Simulation summary

CrFe2Pt in I-4m2
functional: DFT-r2SCAN
remark: doubtful
calculated VBM–CBM gap: 0.00 eV

Mn2Fe3Co2Pt in C2/m, +1.2% [001] uniaxial strain
functional: PBEsol+DMFT
largest local d moment surviving at long times in the paramagnet: 3.380 μB
largest instantaneous d-shell moment m_inst: 3.578 μB

BaPbGe2O6 in Fm-3m
functional: DFT-HSE06
calculated direct gap Eg,dir: 1.392 eV

ZrCu4Mg in F-43m
functional: PET-OMat-S (machine-learned potential)
B0: 107 GPa

HfSn2PtSe8 in P3m1
functional: rev-vdW-DF2
volume: 24.7 Å^3/atom

NaCl
functional: DFT (LDA)
low-frequency dielectric constant: 5.3
experiment: static permittivity = 5.9 (halite, at 1 MHz)

Zr3Pd4In2 in P-3m1, at 3 GPa
functional: MS1
density of electronic states g(E) within roughly 0.2 eV on either side of the Fermi level: 0.506 states/eV per atom

Ti4PtGa in I422
functional: DFT-PBEsol
density of electronic states g(E) within roughly 0.2 eV on either side of the Fermi level: 1.284 states/eV per atom

C23H25NO4 in P-1, at 2 GPa
functional: r2SCAN+D3(BJ)
remark: doubtful: two programs disagree under rVV10
lattice parameter along the a axis: 9.054 Å
lattice parameter b: 9.896 Å

Ni2Cu5 in C2/c
functional: EAM (force field)
min. optical phonon freq. at Γ (imag. as negative): 103.8 cm⁻¹

Pt4Cu3Al in I4/mmm, +1% biaxial strain in the (001) plane
functional: DFT-PBEsol
calculated VBM–CBM gap: 0.00 eV

L21 MnCo2Si, (111) in-plane biaxial strain of -2%
functional: MS-PBEl
density of electronic states g(E) within roughly 0.2 eV on either side of the Fermi level: 0.297 states/eV per atom
average vF: 5.165 10⁵ m/s
spin polarization P close to the Fermi level: 100 %
maximum site-projected spin moment: 3.009 μB
experiment: unstrained MnCo2Si (Heusler, Fm-3m): ordered moment = 3.57 μB (for Mn)

Cs2NaInF6 double perovskite
functional: MACE-MPA-0 (machine-learned potential)
polycrystalline P-wave velocity: 3.454 km s⁻¹
transverse elastic wave velocity in the polycrystal: 1.951 km s⁻¹
Debye temperature derived from elastic moduli: 243.9 K

Rb2MoOCl5 in I4mm, (110) plane strained biaxially by +2%, remaining dimensions unchanged
functional: OFR2
maximum site-projected spin moment: 0.833 μB

HgPbMn2Te4 in C2/m, lattice fixed to that of HgPbZn2Te4
functional: DFT-r2SCAN
calculated VBM–CBM gap: 0.00 eV

ZrTeS2 in Pm
functional: HSE06+D3(BJ)
remark: doubtful: it includes the strain energy of another functional's geometry
E_form: -1.22 eV/atom

Pb2Cd2SnSe5 in P-1, P-1 order with 50% unlike pairs
functional: SG4
calculated VBM–CBM gap: 0.30 eV

1T-PdSe2
functional: HSEsol
density of electronic states g(E) within roughly 0.2 eV on either side of the Fermi level: 0.286 states/eV per atom
average vF: 5.736 10⁵ m/s

D022 VPt3 in I4/mmm, +1.5% biaxial strain in the (100) plane, other dimensions held
functional: DFT-PBEsol
density of electronic states g(E) within roughly 0.2 eV on either side of the Fermi level: 0.944 states/eV per atom
average vF: 3.074 10⁵ m/s
spin polarization P close to the Fermi level: 29.95 %
maximum site-projected spin moment: 0.614 μB
E(ε) − E(0): 11.22 meV per atom
direction-averaged in-plane stress σip (positive for tension): 8.341 GPa
experiment: unstrained VPt3 (phase not stated): ordered moment = 1 μB (for V, 1.7 K, atomically ordered)

MgIn2S4 in P63mc, +0.5% uniaxial strain along [1-100]
functional: HSE06@PBE
calculated direct gap Eg,dir: 1.547 eV

ilmenite-type CaSnO3, +0.75% [0001]/[1-100] shear strain
functional: DFT-r2SCAN
E(ε) − E(0): 0.140 meV per atom
τ: 0.456 GPa

Mo2GaC MAX phase in P63/mmc, -0.8% [0001] uniaxial strain
functional: DFT (LDA)
density of electronic states g(E) within roughly 0.2 eV on either side of the Fermi level: 0.573 states/eV per atom

Cu2CdGeSe2Te2 in Fmm2, -1.6% [100] uniaxial strain
functional: BEEF-vdW
volume: 27.3 Å^3/atom

Pb3Hg3S2Se4 in Cm
functional: DFT (LDA)
hole effective mass (harmonic mean over directions): 0.520 m0

NiVO4 in Imma
functional: GAM
net spin moment: 0.19 Bohr magnetons per atom

LuMg2La in Fm-3m
functional: BLYP+U+SOC
density of electronic states g(E) within roughly 0.2 eV on either side of the Fermi level: 1.079 states/eV per atom

ordered Mg0.25Zn0.75Se0.5Te0.5 in P3m1
functional: DFT-PBEsol
volume: 26.3 Å^3/atom

CoNi5Ir in I4mm
functional: DFT-PBEsol
calculated VBM–CBM gap: 0.00 eV

LaPdIn2Si in I4mm
functional: DFT-HSE06
density of electronic states g(E) within roughly 0.2 eV on either side of the Fermi level: 0.216 states/eV per atom

η-AuSn4 in Ccce, +2.4% uniaxial strain along [100]
functional: DFT-PBEsol
density of electronic states g(E) within roughly 0.2 eV on either side of the Fermi level: 0.462 states/eV per atom
σ (uniaxial, tension positive): 1.407 GPa

Ti4InSiC2 in P-6m2
functional: HSE12s
density of electronic states g(E) within roughly 0.2 eV on either side of the Fermi level: 0.298 states/eV per atom
polycrystalline shear modulus in the Voigt-Reuss-Hill approximation: 126.9 GPa
Hill Young's modulus EH: 303.2 GPa
elastic constant C11: 340.8 GPa
elastic constant C12: 84.68 GPa
elastic constant C13: 79.11 GPa

Ba2CuP2 in Cmc21
functional: PET-MAD-S 1.6 (machine-learned potential)
E_form: -0.95 eV/atom